{"compound": "LuTi₂Ga₄", "space_group": "I4/mmm", "method": "GGA-PBEsol", "ΔH_f [eV per atom]": -0.57}
{"compound": "In5As4Sb", "space_group": "Imm2", "method": "PET-OMAD-S (machine-learned potential)", "cell volume per atom [A^3/atom]": 29.4}
{"compound": "LiScAuGa", "space_group": "F4̄3m", "method": "AM05", "cell volume per atom [A^3/atom]": 16.0}
{"compound": "Ag₂Al₂STe₃", "space_group": "C2", "system": "at 1.5 GPa", "method": "DFT-LDA", "remark": "without LO-TO splitting", "highest phonon wavenumber at q = 0 (without LO–TO splitting) [cm⁻¹]": 413}
{"compound": "TiFeIrIn", "space_group": "F4̄3m", "method": "SOGGA", "electronic density of states near the Fermi level (within about 0.2 eV) [states/eV per atom]": 0.276, "⟨v_F⟩ [10⁵ m/s]": 2.132}
{"compound": "silver(I) nitrate (AgNO₃)", "space_group": "R3̄c", "method": "SevenNet-l3i5 (machine-learned potential)", "ΔH_f [eV per atom]": -0.27, "measured": "AgNO3 (Pbca): formation enthalpy -120.5 kJ/mol (298 K)"}
{"compound": "In₃GaP₃Sb", "space_group": "Pm", "method": "AM05", "cell volume per atom [A^3/atom]": 26.3}
{"compound": "RbZnBi", "space_group": "P6̄m2", "method": "r2SCAN meta-GGA", "cell volume per atom [A^3/atom]": 36.3}
{"compound": "HgGa₄P₄Se", "space_group": "R3m", "system": "+1.5% biaxial strain in the (0001) plane, other dimensions held", "method": "PET-MAD-S 1.6 (machine-learned potential)", "remark": "without LO-TO splitting", "highest phonon wavenumber at q = 0 (without LO–TO splitting) [cm⁻¹]": 367}
{"compound": "Zr₂WRh", "space_group": "P4/mmm", "method": "OFR2", "computed energy gap [eV]": 0.00}
{"compound": "Sr₅Mg", "space_group": "P6̄2m", "method": "r2SCAN meta-GGA", "remark": "doubtful: the average over energy may be far from the value at the Fermi level itself, and can even change the other way", "electronic density of states near the Fermi level (within about 0.2 eV) [states/eV per atom]": 0.982}
{"compound": "Pb₃P₄", "space_group": "P4̄3m", "method": "mTASK", "computed energy gap [eV]": 0.62}
{"compound": "zirconium dialuminide (ZrAl₂)", "space_group": "P6/mmm", "method": "HSEsol", "remark": "without LO-TO splitting", "highest phonon wavenumber at q = 0 (without LO–TO splitting) [cm⁻¹]": 419}
{"compound": "Hf₂Mn₃Ir", "space_group": "R3̄m", "system": "-1% biaxial strain in the (11-20) plane", "method": "optPBE-vdW", "remark": "not the ground state", "electronic density of states near the Fermi level (within about 0.2 eV) [states/eV per atom]": 0.991, "spin polarization ratio near the Fermi energy [%]": 14.29, "largest on-site spin moment [Bohr magnetons]": 1.635}
{"compound": "In₂ZrF₆", "space_group": "P3̄m1", "method": "r2SCAN+rVV10", "cell volume per atom [A^3/atom]": 17.5}
{"compound": "Hf₅In", "space_group": "P6̄2m", "method": "GGA-PBEsol", "remark": "without LO-TO splitting", "highest phonon wavenumber at q = 0 (without LO–TO splitting) [cm⁻¹]": 158}
{"compound": "Ta₂NbWRu₂", "space_group": "Cmmm", "system": "at 10 GPa", "method": "HSE06 hybrid DFT", "computed energy gap [eV]": 0.00}
{"compound": "Rh₅Zn", "space_group": "P4/mmm", "method": "HSE06 hybrid DFT", "ΔH_f [eV per atom]": -0.12}
{"compound": "ZnInGaTe4", "space_group": "I-4", "method": "HSE06 hybrid DFT", "computed energy gap [eV]": 1.40}
{"compound": "BaCaW₂O₈", "space_group": "I4̄m2", "method": "HSE06 hybrid DFT", "computed lowest direct band-gap energy E_dir [eV]": 6.178}
{"compound": "HfSn4S6Se4", "space_group": "P3m1", "method": "SOGGA", "remark": "doubtful: it includes the strain energy of another functional's geometry", "ΔH_f [eV per atom]": -0.60}
{"compound": "MgHf₂In", "space_group": "Fm3̄m", "method": "r2SCAN meta-GGA", "cell volume per atom [A^3/atom]": 21.0}
{"compound": "Li₄NBr", "space_group": "R3̄m", "method": "PET-MAD-S 1.6 (machine-learned potential)", "cell volume per atom [A^3/atom]": 13.7}
{"compound": "BTe", "space_group": "Fmm2", "method": "HSE06+BSE", "binding energy E_b of the lowest-energy direct exciton [eV]": 0.189, "real part of the complex refractive index at 589 nm with excitonic effects": 3.262}